Compound; Symmetry; System; Theory; Remark; Result
gaseous Ga(O)Me; -; name: methyloxogallium; binary-encounter-Bethe (BEB) theory on Hartree-Fock orbitals with an ωB97M-V threshold; this method missed its lab check; peak total electron-impact ionization cross section 7.76 Å²
monoclinic HfO2; P21/c; Sn on Hf's site next to Sr on Hf's site, charge -1, spin 1/2, about C1 symmetry, nucleus: Sr with 7 O at 2.27 to 2.52 Å, part of the defect, 4.45 Å from the atom with the most spin; r²SCAN on HSE06 geometries; "this charge is never the stable one; the sign means little, as η is near 1"; quadrupole coupling eQVzz/h of ⁸⁷Sr 81.2 MHz
4H polytype of SiC (P6₃mc) in which bismuth occupies 0.781% of the carbon sites (3.8×10²⁰ dopants per cm³); -; periodic array of neutral dopants, site beside 4 Si (hexagonal), at the undoped r2SCAN lattice, site symmetry 3m, no spin-orbit coupling; LAK on r²SCAN geometries; not checked against measurements; calculated band gap of the undoped host 3.008 eV
polar orthorhombic (Pca21) HfO2 with Ca on 6.25% of the cation sites and compensating vacancies on 3.12% of the O sites; -; (111) film at 0% biaxial strain, one quasi-random Hf30Ca2O62 cell, uniform polarization reversal with oxygen crossing the cation planes, through Pbcm; r²SCAN+rVV10; -; "mean travel of the anions relative to the cations 0.697 Å; effective charge of an anion over its travel -2.00 e"
Lu-doped tetragonal (P42/nmc) ZrO2 with Lu on 6.25% of cation sites and compensating vacancies on 1.56% of O sites; -; clamped to the polar phase's (111) plane at -2% biaxial strain, in its own lowest orientation, one quasi-random Zr30Lu2O63 cell; HSE06 on r²SCAN+rVV10 geometries; not checked against measurements; "highest filled level relative to the polar Pca21 film's (aligned at the anions) -0.09 eV; lowest empty level relative to the polar Pca21 film's (aligned at the anions) 0.71 eV"
ordered Hf0.5Zr0.5O2; Pc, no. 7; complex of La on the Zr site and La on the Zr site, polar orthorhombic phase, Hf and Zr in alternate (001) planes, charge -1, spin 1/2, about C1 symmetry, nucleus: O with 2 Hf at 2.08 to 2.13 Å and 2 La at 2.30 to 2.39 Å, 4.59 Å from the atom with the most spin; HSE06 hybrid DFT; this charge is never the stable one; "isotropic ¹⁷O hyperfine coupling a -4.68 MHz; axial ¹⁷O hyperfine coupling b (A∥ = a + 2b) -3.14 MHz; quadrupole coupling eQVzz/h of ¹⁷O -2.01 MHz; field-gradient asymmetry η 0.76; net spin on the atom (in its Voronoi cell) 0.018 electrons; net s spin on the atom (in its PAW sphere) 0.001 electrons"
Ta-O bond breaking by HCl(aq) in Ta2O5 modeled as a TaO(OH)2-OTaO(OH)2 cluster; -; 3 further explicit waters, etchant at 1 mol/L, its parts already together, a path on which the metal first binds the new group; ωB97M-V/SMD//B3LYP-D4; "this method missed its lab check; the change with temperature is unreliable; rough, as its top isn't a saddle; the metal has fewer neighbors than in many solids, so may react far more easily than its film; the metal may hold too few waters; ωB97M-V's barriers on metals are below measured ones; forms with a further bridge, which can be much lower, were left out"; "Gibbs energy barrier at 80 °C (largest rise from the reactants or any minimum reached first, even off the path) 64.6 kJ/mol; log10 of the Eyring rate per bond in s⁻¹ (80 °C, 1 mol/L of preassociated etchant) 3.3"
bixbyite indium sesquioxide; Ia-3, no. 206; Mn on the In site, C2-symmetric In site, charge +1, 3 unpaired electrons; r2SCAN meta-GGA; -; "distance from Mn to O (the 2 nearest O) 1.94 Å; stretching force constant between Mn and O (the 2 nearest O) 4.4 eV/Å²; distance from Mn to O (the 3rd to 4th nearest O) 1.98 Å; stretching force constant between Mn and O (the 3rd to 4th nearest O) 2.4 eV/Å²; distance from Mn to O (the 5th to 6th nearest O) 2.01 Å; stretching force constant between Mn and O (the 5th to 6th nearest O) 2.3 eV/Å²"